Q: What does r2SCAN on HSE06 geometries give for Ru on the Al site (RuAl) in AlN (aluminum nitride) (charge -1, spin 1, about C3v symmetry, nucleus: Al with 4 N at 1.85 to 1.92 Å, 2.92 Å from the atom with the most spin, mean of 3 alike) (remark: the ground state is unsure)?
A: The net unpaired spin inside the atomic Voronoi polyhedron is 0.001 electrons.

Task: estimate the PBEsol result for anatase TiO2 with 1 Er for Ti and 1 interstitial H in 16 formula units (lowest arrangement found, stress-free, space group Pm, the ideal anatase cell's axes a ≤ b) (remark: not checked against measurements).
Answer: length of lattice vector a 3.790 Å, unit cell parameter b 3.793 Å, lattice constant c 9.715 Å, formula unit volume Vfu 34.92 Å3 and largest deviation of α, β or γ from 90° 0.4 degrees

Q: What does r2SCAN on r2SCAN+rVV10 geometries give for a surface Ti atom (bonded to 5 O, and to O of the adsorbate; 0.7 Å below the adsorbate-free surface's top heavy atom) beside intact adsorbed acetone on bare TiO2 anatase (101) surface (coverage 0.86 × 10¹⁴ cm⁻²)?
A: The Bader effective charge of titanium in the ground state is 2.31 e and the q_Bader(Ti) with the core hole (hole charge included) is 2.11 e.

Task: estimate the LAK on r2SCAN geometries result for an O atom (bonded to 1 Ga and 3 Zn at 1.88 to 2.40 Å) in amorphous In-Ga-Zn-O (In:Ga:Zn = 1:1:4) (quenched sample no. 5, free of defects) (remark: such values missed their lab check; a learned potential made the glass).
Answer: C_Q(¹⁷O) 3.36 MHz

Q: What does optB86b-vdW on r2SCAN geometries give for Co migration by the vacancy mechanism in TaN in P-62m (on Ta's site, paired with a vacancy of Ta) (remark: not checked against measurements; may not be converged with the cell's size)?
A: The solute–vacancy binding enthalpy at 0 K (positive when the pair is bound) is -0.23 eV.

Q: What does RPBE//rev-vdW-DF2 give for the decomposition of surface-bound SiHCl3 to surface-bound SiCl3 and hydrogen adatom on Rh(100) (remark: it probably has a faster way to split; the saddle is mainly another motion than the bond's breaking; the top lies below the separated reactants or products)?
A: The transition-state level on the energy profile, with the gas-phase reactant as zero is 0.39 eV.

Q: What does rev-vdW-DF2 give for Al(C2H5)3 adsorbed on Al-terminated γ-TiAl(110) precovered with 8.8 CH3 per nm² (surface cell area 1.37 nm²) (remark: this method missed its lab check on clean surfaces; the surface itself rearranges; an adsorbed state may be short-lived; it may split as it lands; the layer has a lower arrangement that the search missed; the search may have missed a lower arrangement of the layer; may include a further rebuilding of the surface; the layer is metastable; it binds differently on the clean surface)?
A: The coverage-induced change in adsorption energy from the clean surface (positive if weaker) is 0.28 eV.

Q: What does DD-r2SCAN give for Ag on Zr's site in monoclinic ZrO2 in P21/c (net spin 1 μB at charge +2 and 0 μB at charge +1, in a metastable form at charge +1) (remark: the same atoms are lower as another defect; the host itself traps this carrier about as well)?
A: The (2+/+) thermodynamic transition level above the valence band edge is 0.76 eV and the (2+/+) thermodynamic transition level below the conduction band edge is 5.25 eV.

Task: estimate the DD-PBE0 on HSE06 geometries result for Os on Si's site in 4H-SiC in P63mc (4H polytype, charge -1, spin 1/2, on the hexagonal site of Si, about Cs symmetry).
Answer: N↑ − N↓ summed over all C atoms 0.32 electrons, N↑ − N↓ summed over all Os atoms 0.35 electrons and N↑ − N↓ summed over all Si atoms 0.33 electrons

Q: What does transition-state theory on RPBE//r2SCAN+rVV10 give for the reaction H2(g) + F* → H* + HF(g) (exchange with a surface group; the two bonds swap partners) at a surface Ge atom on Ge(001)-(2×1):F (2.56 nm² surface cell) (remark: not checked against measurements)?
A: The log10 of the reaction rate per free site in s⁻¹ from the gas at 1 Torr and 300 °C is -10.3, the log10 of the reaction rate per free site in s⁻¹ from the gas at 1 Torr and 400 °C is -8.2 and the log10 of the reaction rate per free site in s⁻¹ from the gas at 1 Torr and 500 °C is -6.6.

Task: estimate the r2SCAN result for Y on Hf's site near the interface of amorphous HfO2 on amorphous InGaZn4O7 (0.7 Å into the amorphous HfO2 from interface 1, at a site bonded to 5 O) (remark: one site in one model; involves a charge at which the stack's own anions bond to each other; the same calculation in HSE06 missed its lab check).
Answer: disproportionation energy U_eff for 2 D^q → D^(q+1) + D^(q−1), q = 0 0.18 eV

Q: What does ωB97M-V/SMD//B3LYP-D4 give for the aqueous cleavage of the Ge-Si bond of Ge(OH)2-Si on an edge of a ten-atom cage cut from silicon and capped with H, as on a (100) face, with Si elsewhere (a cluster model of SiGe) by HF (associative pathway, 3 additional explicit waters, etchant concentration 1 mol/L) (remark: this method missed its lab check)?
A: The Eel(reactant complex) − Eel(separated reactants) is -45.1 kJ/mol, the electronic energy of the first saddle point (Ge–F bond formation) measured from the separated reactants is -13.2 kJ/mol, the electronic energy of the first intermediate (adduct) relative to the separated reactants is -18.2 kJ/mol, the electronic energy of IM2 (bond cleaved, new group attached to the centre) with respect to the isolated reactants is 60.7 kJ/mol, the E(TS3) − E(separated reactants) for the step with 2 H transfers is 88.6 kJ/mol and the electronic energy ΔE of the product complex referenced to the free reactants is -51.7 kJ/mol.

Task: estimate the harmonic transition-state theory on RPBE//rev-vdW-DF2 result for CH3CO* → CH3C* + O* on Al/Cu-terminated η2-CuAl(001) (axes b < c < a).
Answer: log10 k_fwd (s⁻¹) at 200 °C 2.3, log10 k_fwd (s⁻¹) at 300 °C 4.0, log10 k_fwd (s⁻¹) at 400 °C 5.2 and log10 of the backward rate constant in site⁻¹ s⁻¹ at 300 °C and unit coverages 1.4

Task: estimate the HSE06 result for the F-Zr pair (FO–ZrY) in cubic yttria (lowest formation energy configuration for each q) (remark: the supercell may bias an open shell's anisotropy; not checked against measurements).
Answer: ΔE_form at ε_vol = -1.5% (hydrostatic), q = -1, EF at VBM 50 meV, ΔE_form at ε_vol = +1.5% (hydrostatic), q = -1, EF at VBM -54 meV, ΔEf at -2% biaxial strain in the (001) plane, lowest-energy defect orientation, q = -1, EF = E_VBM 25 meV, ΔEf at +2% biaxial strain in the (001) plane, lowest-energy defect orientation, q = -1, EF = E_VBM -162 meV, ΔE_form (-1% strain, uniaxial stress ∥ [110], q = -1, EF at VBM, most stable orientation) -28 meV and ΔE_form (+1% strain, uniaxial stress ∥ [110], q = -1, EF at VBM, most stable orientation) -56 meV

Task: estimate the r2SCAN+rVV10 result for InMe3 adsorbed on GaN(0001), with three F for every four top Ga atoms (coverage 0.95 per nm², reacted: split into InC2H6 (on F and Ga) and CH3 (on Ga), 1 In-C bond opened) (remark: the slab has an unscreened polarization field).
Answer: shortest interfacial C-Ga bond, adsorbate C to substrate Ga 1.94 Å and shortest interfacial In-F bond, adsorbate In to substrate F 2.17 Å

Q: What does DD-r2SCAN give for Na on Ga's site in β-Ga2O3 in C2/m (on the Ga site with 6 O neighbours at a mean 2.00 Å, net spin 1 μB at charge +1 and 0 μB at charge 0)?
A: The total mass-weighted distortion ΔQ (+1/0) is 2.88 amu^½ Å and the maximum displacement of any atom between the q = +1 and q = 0 geometries is 0.21 Å.

Q: What does DD-r2SCAN give for a substitutional Li dopant (LiC) in C (carbon) in Fd-3m, no. 227 (spin state with total moment 2 μB for defect charge -1 and 1 μB for defect charge -2) (remark: such values missed their lab check)?
A: The lattice relaxation energy in charge state -1, starting from the relaxed structure of charge state -2 is 0.17 eV, the dimensionless Huang–Rhys coupling constant S for the defect relaxing in charge state -1 from its charge -2 geometry is 2.2, the 1D effective phonon energy ħΩ, charge -1, -1/-2 CCD is 78 meV, the lattice relaxation energy in charge state -2, starting from the relaxed structure of charge state -1 is 0.18 eV, the dimensionless Huang–Rhys coupling constant S for the defect relaxing in charge state -2 from its charge -1 geometry is 2.2 and the 1D effective phonon energy ħΩ, charge -2, -1/-2 CCD is 82 meV.

Task: estimate the LAK on r2SCAN geometries result for an O atom (bonded to 1 In and 2 Ga; 3.81 Å from the defect) at interstitial H (charge -1; as H on metal; nearest metals Zn at 1.7 Å, Ga at 1.8 Å, In at 2.6 Å, Ga at 3.0 Å and Zn at 3.0 Å) in amorphous In-Ga-Zn-O (In:Ga:Zn = 2:1:3) (remark: such values missed their lab check; a learned potential made the glass; usually not the lowest form at this charge).
Answer: C_Q(¹⁷O) 4.32 MHz

Q: What does harmonic transition-state theory on r2SCAN+rVV10//rev-vdW-DF2 give for the reaction Pt(CH3)2(CO)2* → Pt(CH3)2(CO)* + CO* on Si-terminated PtSi(011) (axes b < a < c) precovered with 3.8 CH3 per nm² (surface cell area 1.58 nm²) (remark: the same calculation in rev-vdW-DF2 missed its lab check on clean surfaces' barriers; may be too fast, as any rise to the separated fragments isn't counted)?
A: The log10 k_fwd (s⁻¹) at 200 °C is 11.5, the log10 k_fwd (s⁻¹) at 300 °C is 11.8, the log10 k_fwd (s⁻¹) at 400 °C is 12.1 and the log₁₀ of the reaction probability per gas-surface collision at 300 °C, without blocking by the layer is 0.0.

Task: estimate the BEEF-vdW + harmonic transition-state theory on rescaled rev-vdW-DF2 geometries and vibrations result for inward fluorine diffusion at Mo3Si(110) (Si-terminated) (θ_F = 10.3 nm⁻² (7 atoms/cell), least-bound atom, IS: lowest subsurface minimum at depth ≤ 2.15 Å, FS: lowest minimum at depth 2.15–4.3 Å, rest of the adlayer still adsorbed) (remark: not checked against measurements).
Answer: log10 of the rate coefficient in 1/s at 200 °C 12.7, log10 of the rate coefficient in 1/s at 300 °C 12.7 and log10 of the rate coefficient in 1/s at 400 °C 12.8

Q: What does r2SCAN+rVV10 give for the band of the bend of OH bonded to Si (one mode per cell) at the reacting site after the step O-H* + Ir(EtCp)(cod) → O-Ir(cod)* + EtCpH (cod = 1,5-cyclooctadiene) on OH-terminated α-cristobalite SiO2(101) with 4.9 single Si-OH groups per nm² (cell area 1.6 nm²) (remark: the product may have lower forms)?
A: The contrib. of named motion to band is 61 %.

Task: estimate the r2SCAN result for interstitial Ge (Ge_{i}) diffusion in GaP (gallium(III) phosphide) (path: the lowest for long-range travel, charge +2) (remark: a rival form or path lies close; not checked against measurements).
Answer: ΔP_min, lowest principal value of the transition-state elastic dipole tensor less the orientational average of the ground-state one (P > 0 for expansion) -3.8 eV, middle principal value of the elastic dipole difference between the transition state and the orientational average of the ground state, positive for expansion -1.0 eV and highest principal value of the activation elastic dipole tensor (saddle point minus orientation-averaged ground state, positive for expansion) 10.9 eV

Task: estimate the HISS result for H at an interstitial site in amorphous Sn-Zn oxide (Sn:Zn = 1:2 at. ratio) (sample of 18 electron-trapping sites, Fermi energy at the conduction band edge) (remark: a learned potential made the glass; not checked against measurements).
Answer: percentage of sites favoring the +1 charge state energetically 83 % and percentage of sites favoring the -1 charge state energetically 17 %

Task: estimate the r2SCAN result for the Pt-Li pair (Pt_{Si}–Li_{i}) in Si (silicon) (spin state with total moment 0 μB for defect charge +1 and 1 μB for defect charge 0) (remark: the spin is unsure; such barriers missed their lab check, and real ones can be far lower).
Answer: electron capture barrier from Marcus theory (initial charge state +1) 0.45 eV and Marcus barrier for valence-band hole capture by the 0 charge state 0.20 eV

Task: estimate the r2SCAN+rVV10 result for the reaction O-H* + WF6 → O-WF5* + HF (first ligand exchange) on α-Al2O3(0001) bearing 5.1 terminal OH and 5.1 bridging OH per nm² (hydroxylated) (1.37 nm² supercell).
Answer: pre-reaction HOMO level of the slab relative to E_vac -7.48 eV, E_LUMO of the slab vs. vacuum (before the step) -1.76 eV and μz(TS) − μz(initial surface) per cell with z pointing out of the surface -0.07 e Å

Task: estimate the r2SCAN+rVV10 result for an initially bare α-MoO3(010) slab carrying 5.4 adsorbed HCl per nm² (1.29 nm² surface cell) (remark: a rebuilt layer, which a real surface needn't reach; from a provisional projection; the slab may be too thin).
Answer: pre-modification mean ICOHP of the back bonds to O that survive, at surface Mo that becomes bonded to 1 added Cl -5.62 eV and mean ICOHP of the intact Mo–O back bonds after modification, for surface Mo bonded to 1 added Cl -6.43 eV

Task: estimate the r2SCAN+rVV10//rev-vdW-DF2 result for the AlClI2* → AlI2* + Cl* step on the (101) face of Al/Cu-terminated θ-CuAl2 (remark: this method puts whole depositions too far uphill).
Answer: reaction energy relative to isolated adsorbed species, without coadsorbate interactions 0.08 eV

Q: What does harmonic transition-state theory on r2SCAN+rVV10//rev-vdW-DF2 give for the reaction Co(PF3)3* → Co(PF3)2* + PF3* on Co/Si-terminated CoSi2(110) (remark: the same calculation in rev-vdW-DF2 missed its lab check on barriers)?
A: The log10 k_fwd (s⁻¹) at 200 °C is 1.9, the log10 k_fwd (s⁻¹) at 300 °C is 3.8, the log10 k_fwd (s⁻¹) at 400 °C is 5.1 and the log10 of the backward rate constant in site⁻¹ s⁻¹ at 300 °C and unit coverages is 1.9.

Task: estimate the G0W0@ωB97X-D3(BJ)//ωB97X-D3(BJ) result for gaseous CaI2 (name: calcium diiodide) (remark: not checked against measurements).
Answer: electron binding energy of occupied level 2, numbered downward from the highest with degenerate levels taken together 9.9 eV, electron binding energy of occupied level 3, numbered downward from the highest with degenerate levels taken together 10.8 eV and electron binding energy of occupied level 4, numbered downward from the highest with degenerate levels taken together 20.1 eV

Task: estimate the r2SCAN+rVV10 result for an O vacancy near the interface of amorphous HfO2 on monolayer WSe2 (5.2 Å into the amorphous HfO2 from interface 1, at a site bonded to 4 Hf) (remark: one site in one model; a nearby site is lower; a lower state of another sort isn't counted; a lower structure may be missing; the same calculation in HSE06 missed its lab check).
Answer: Fermi level at the +2/0 charge-state crossover, relative to the monolayer WSe2 VBM 0.93 eV

Task: estimate the r2SCAN result for Zn diffusion by exchange with a vacancy in VN (vanadium mononitride) in P-6m2, no. 187 (substituting for N, as a complex with a vacant N site) (remark: a structure wasn't relaxed in its final electronic state).
Answer: Bader charge on Zn at the saddle point -0.54 e, transition-state zinc magnetic moment 0.11 μ_B, transition-state relaxation volume 14.3 Å3, nearest zinc-vanadium distance at the transition state 2.17 Å and nearest zinc-nitrogen distance at the transition state 2.66 Å

Q: What does harmonic transition-state theory on r2SCAN+rVV10//rev-vdW-DF2 give for the reaction Al(C2H5)3* → Al(C2H5)2* + C2H5* on Al-terminated Al3Ti(110) precovered with 7.1 Br per nm² (1.4 nm² cell) (remark: the same calculation in rev-vdW-DF2 missed its lab check on clean surfaces' barriers; the surface itself rearranges; the layer has a lower arrangement that the search missed; the search may have missed a lower arrangement of the layer; may include a further rebuilding of the surface; only an estimate, as no saddle converged; may be too fast, as any rise to the separated fragments isn't counted)?
A: The log10 k_fwd (s⁻¹) at 200 °C is -3.8, the log10 k_fwd (s⁻¹) at 300 °C is -1.2 and the log10 k_fwd (s⁻¹) at 400 °C is 0.6.